Simulation summary

Within BLYP, the (100) surface of HfNiGe2 [P4/nmm] (9.5 Å film) is found to have an electron work function of 3.99 eV.
the (110) TaW4Ir5 surface [No. 123] (7.8 Å film) was studied in r2SCAN+rVV10, where its electron work function equals 4.91 eV.
The (100) surface of HfPdGa2 [Pnma] (9.8 Å film) was studied in HSE12s+SOC, where its electron work function equals 4.23 eV.
Within r2SCAN meta-GGA, the (0001) Pt2ZnGe2 surface [No. 164] (10.3 Å film) (remark: doubtful) is found to have an electron work function of 4.74 eV.
A (101)-oriented film of Ag6Al (about 9 Å thick ({771} on the underlying cubic axes), with Cu for the outermost Ag) was studied in DFT (PBEsol), where its electron work function equals 4.33 eV.
A 2D sheet of Ta3WSe8 [No. 8] (2 layers) was studied in r2SCAN meta-GGA, where its electron work function equals 5.49 eV.
Within r2SCAN meta-GGA, the (100) ZrTiSi4 surface [No. 51] (10.8 Å film) is found to have an electron work function of 4.40 eV.
A (110)-oriented film of LaAgCu (about 8 Å thick (on the ordered crystal's own axes), with Sc for the outermost La) was studied in DFT (PBEsol), where its electron work function equals 3.12 eV.
Within DFT-LDA, the (110) ZrCd surface [No. 129] (4.3 Å film) is found to have an electron work function of 4.00 eV.
the (101) Hf2Ge surface [No. 140] (6.1 Å film) was studied in DFT (PBEsol), where its electron work function equals 3.53 eV.
Within r2SCAN meta-GGA, the (110) surface of MgLa2Zn [Fm-3m] (5.4 Å film) is found to have an electron work function of 3.13 eV.
Within DFT (PBEsol), the (111) surface of Rh3Sn [Pm-3m] (4.5 Å film) is found to have an electron work function of 4.73 eV.
Within r2SCAN meta-GGA, the (110) surface of Mg3AgCu2 [P4/mmm] (6.6 Å film) is found to have an electron work function of 3.97 eV.
Within DFT (PBEsol), a (10-10)-oriented film of Sc3Ir2In3 (about 13 Å thick (on the ordered crystal's own axes), with Y for the outermost Sc) is found to have an electron work function of 3.17 eV.
the (010) AgGa4Al3 surface [No. 12] (5.8 Å film) was studied in HSE06 hybrid DFT (remark: doubtful: the cells may differ in a second way, such as a distortion that only some of them made, so their differences needn't come from the stated change), where its electron work function equals 4.28 eV.
the (10-10) Ba2NF surface [No. 166] (10.2 Å film) was studied in r2SCAN meta-GGA, where its electron work function equals 1.80 eV.
A (110)-oriented film of MgPd2Cu (about 11 Å thick, with Al for the outermost Cu) was studied in HSE06 hybrid DFT, where its electron work function equals 4.27 eV.
the (110) fluorite-type PtSn2 surface (4.6 Å film) was studied in r2SCAN+SOC, where its electron work function equals 4.52 eV.
the (11-20) Mn2Co2SiGe surface [No. 187] (7.9 Å film) was studied in DFT (PBEsol), where its electron work function equals 4.81 eV.
Within r2SCAN meta-GGA, the (100) surface of BaFe2Si2 [I4/mmm] (8.1 Å film) is found to have an electron work function of 3.24 eV.
Within DFT (PBEsol), the (001) surface of PoSe3 [Im-3m] (14.7 Å film) is found to have an electron work function of 4.85 eV.
Within DFT-LDA, the (001) InAl8 surface [No. 139] (4.0 Å film) is found to have an electron work function of 4.53 eV.
the (010) CaAu3Sn3 surface [No. 11] (9.4 Å film) was studied in r2SCAN+SOC, where its electron work function equals 4.16 eV.
the (110) TiWMoAl surface [No. 216] (6.6 Å film) was studied in HSE06 hybrid DFT, where its electron work function equals 4.58 eV.
the (10-10) YNi2In surface [No. 194] (7.5 Å film) was studied in HSE06 hybrid DFT, where its electron work function equals 3.53 eV.
Within DFT (PBEsol), the (100) In4SbSe3 surface [No. 139] (11.8 Å film) is found to have an electron work function of 4.28 eV.
The (101) surface of CoPt5 [P4/mmm] (10.6 Å film) was studied in DFT (PBEsol), where its electron work function equals 5.28 eV.
the (11-20) CoAuIn3 surface [No. 156] (4.5 Å film) was studied in optB88-vdW, where its electron work function equals 4.20 eV.
The (010) surface of PrAuAl [Pnma] (4.5 Å film) was studied in DFT (PBEsol), where its electron work function equals 3.45 eV.
the (11-20) Ti2Co2NiSi4 surface [No. 164] (5.7 Å film) was studied in HISS, where its electron work function equals 4.37 eV.
the (100) TaNi4Ga surface [No. 12] (8.5 Å film) was studied in vdW-DF2, where its electron work function equals 4.95 eV.
Within SCAN+rVV10, the (0001) Au2Ag3 surface [No. 166] (11.8 Å film) is found to have an electron work function of 4.70 eV.